Calculated properties

At the MACE-MPA-0 (machine-learned potential) level, tetragonal LiO2Sb [No. 99] (remark: doubtful: it includes the strain energy of another functional's geometry) shows a ΔHf of -1.67 eV atom⁻¹.

According to PBE, the orthorhombic Mo2W(001) surface [No. 69] (20.0 Å thick) has a density of states within about 0.2 eV of the Fermi energy of 0.712 states/eV per atom.

According to PBEsol, the tetragonal AlN2Sc(110) surface [No. 123] (6.4 Å thick) has a surface energy σ of 1.19 J/m².

According to LDA, rhombohedral AlGaPSb [No. 160] (remark: doubtful) has a density of states within about 0.2 eV of the Fermi energy of 0.036 states/eV per atom.

At the PBE level, the (11-20) surface of Ga2Al2P3As [R3m] (3.9 Å film) shows a CBM depth below vacuum of 3.73 eV.

According to PBEsol, the ferroelectric orthorhombic O2Zr(100) surface (10.5 Å thick) has a valence band maximum below the vacuum level of 7.34 eV.

At the r²SCAN level, monoclinic GeHfN8Sn4 [No. 6] shows a crystallographic density Dx of 6.239 g cm⁻³, a ⟨dNN⟩ of 1.978 Å, a lattice parameter along the a axis of 8.533 Å, a lattice constant b of 3.392 Å, a c lattice constant of 8.731 Å and a conventional-cell β of 118.0 °.

At the PBEsol level, a (10-10) film of Sc2In (about 9 Å thick, with La for the outermost Sc) shows a ⟨dNN⟩ of 2.966 Å, an out-of-plane distance between the outermost atoms of 8.110 Å and a distance from a substituted site to the nearest host atom in the film of 3.153 Å.